Calculated properties

Formula & System & Functional & Remark & NQCC C_Q for ¹⁷O [MHz] \\
\hline
low-density a-InGaZnO$_4$ (ρ = 5.24 g/cm³) & O atom (bonded to 1 In, 1 Ga and 1 Zn; 2.35 Å from the defect) at interstitial H (charge +1; as a hydroxyl; nearest metals Zn at 2.4 Å, In at 2.6 Å, In at 2.9 Å, In at 3.1 Å and Ga at 3.2 Å) & LAK on r²SCAN geometries & such values missed their lab check; a learned potential made the glass & 3.97 \\